Simulation summary

[r²SCAN] schreibersite (NiFe2P): bulk modulus = 182 GPa